DFT results

dhcp Co in P63/mmc, (0001) surface, 9.9 Å film by DFT (PBEsol) => surface energy per unit area 2.57 J/m2 [observed: Co (Fm-3m): mean surface energy = 1.95 J/m² (solid-vapour, near melting point)]